Crystal  Space group  Method  Result  measured
V5B2Te  #140  r2SCAN  energy of formation -0.49 eV per atom  -
NiFeV2O8  #1  r²SCAN+U  density 4.19 g/cm³  -
BeB2  Cmcm  PBE  energy of formation -0.10 eV per atom  BeB2 (phase not stated): formation enthalpy -15.5 kcal/mol, or -0.224 eV/atom (298 K)
KAuSb  #63  PBEsol  density 6.33 g/cm³; states at Fermi level 0.03 per eV per atom  -
BiIrSe  #146  HSE06  theoretical least direct gap 1.55 eV  -
SrCaTc2O6  #31  r2SCAN  volume 12.0 Å³ per atom  -
Cs2SrICl3  #57  r²SCAN+rVV10  energy of formation -2.42 eV per atom  -
BaAl2Se4  #125  HSE06  theoretical band gap 3.89 eV  -
TlTaS3  #62  r²SCAN+rVV10  net moment 0.00 μB per atom  -
LiV2O4  Fd-3m  r²SCAN+U  density 4.11 g/cm³; energy above competing phases 25 meV/atom; states at Fermi level 0.07 per eV per atom  -
Ta5C2PS2  #156  r²SCAN+rVV10  volume 15.2 Å³ per atom  -
K2Lu2MnO5  #160  r2SCAN  volume 14.8 Å³ per atom  -
Pd2HgGe  #63  r2SCAN  density 11.99 g/cm³; energy above competing phases 112 meV/atom; cohesive energy 3.41 eV/atom; states at Fermi level 0.26 per eV per atom  -
Ca2HgSi  #225  r2SCAN  energy of formation -0.53 eV per atom  -
Ni4PdPt  #123  r2SCAN  volume 12.2 Å³ per atom  -
PbLaO2Cl  P21/m  r²SCANh  volume 22.6 Å³ per atom  -